Simulation summary

We ran DFT (PBEsol) on a Sn(In) center (site 1 of 6) in In6AlP6As in R3m (1 of 18 replaced) (remark: doubtful: it relaxed to a cell whose proportions differ from the given one's by over 8%) and found that its substitutional energy is 0.94 eV.
When the Mg5In2Sn2 (0 0 1) surface in C2/m (film thickness 18.5 Å) is calculated with DFT (PBEsol), the work function φ is 3.74 eV.
When Li2BaSrSb2 in P-3m1 is calculated with DFT (r2SCAN), the average volume per atom is 30.0 A^3/atom.
When Si substituting for P in a sheet of MgPSe3 (25% Si) is calculated with DFT (PBEsol) (remark: doubtful), the work function φ is 6.18 eV.
When H6InGaN2F6 in Cm is calculated with PBEsol+D3(BJ), the highest Γ-point phonon frequency of the simulation cell is 3336 cm-1 and the E_mix (ref. H3GaNF3 and H3InNF3, both Aem2) is -0.570 meV atom⁻¹.
When a Pt(V) center in K2NiF4-type Sr2VO4 (1 of 5 replaced) is calculated with DFT (r2SCAN), the electronic DOS in a window of about ±0.4 eV centered on the Fermi energy is 0.176 states/eV per atom, the spin polarisation near the Fermi level is 99.39 %, the total spin moment per cell is 4 Bohr magnetons and the largest single-site spin moment (m_max) is 0.827 Bohr magnetons.
When Sr substituting for Rb in Rb2K2CdP2 in R-3m (1 in 8) is calculated with r2SCAN+D3(BJ) (remark: doubtful: the moment doesn't fit the electron count, so bands are partly filled on this k-mesh), the total spin moment per cell is 0.750 Bohr magnetons and the largest single-site spin moment (m_max) is 0.055 Bohr magnetons.
We ran HSE12s on a (001) slab of Sc3GeS2 (slab thickness ca. 11 Å, Miller indices {110} in the underlying cubic lattice, Y substitution at the outermost Sc positions) and found that its calculated energy band gap is 0.00 eV.
We ran DFT (PBEsol) on MgAg2Cu in Fm-3m (remark: without LO-TO splitting) and found that its highest optical phonon frequency at Γ is 259 cm-1.
When an As(B)[0] center in Al2BAs3 in I-4m2 (30-atom host supercell) is calculated with DFT (r2SCAN), the mean radial shift ⟨Δr⟩ of the defect's first neighbours (negative if inward) is 0.429 Å and the maximum host-atom displacement is 0.437 Å.
When a V(Ni)[0] center in hexagonal silver nickel oxide in P6_3/mmc (32-atom host supercell) is calculated with r2SCAN+rVV10 (remark: doubtful: the cells may differ in a second way, such as a distortion that only some of them made, so their differences needn't come from the stated change), the electronic DOS in a window of about ±0.4 eV centered on the Fermi energy is 0.330 states/eV per atom, the spin polarisation near the Fermi level is 63.81 % and the largest single-site spin moment (m_max) is 1.145 Bohr magnetons.
We ran DFT (PBEsol) on the Ta3MoAs3P (0 1 0) surface in Cm (film thickness 5.0 Å) and found that its electronic DOS in a window of about ±0.2 eV centered on the Fermi energy is 0.593 states/eV per atom.
When the FeCo2Ni2 (11-20) surface in R3m (film thickness 7.4 Å) is calculated with DFT-LDA, the net magnetization is 1.49 Bohr magnetons per atom.
When the (0001) surface of V2Ru in P-3m1 (13.3 Å film) is calculated with DFT (PBEsol), the electronic DOS in a window of about ±0.2 eV centered on the Fermi energy is 0.949 states/eV per atom.
We ran DFT (PBEsol) on La4ZnCd2HgSi4 in C2 and found that its average volume per atom is 23.6 A^3/atom.
When O substituting for N (site 1 of 3) in ZrTi7N8 in Cmmm (1 in 16) is calculated with MACE-MPA-0 (machine-learned potential), the substitutional energy is -1.74 eV.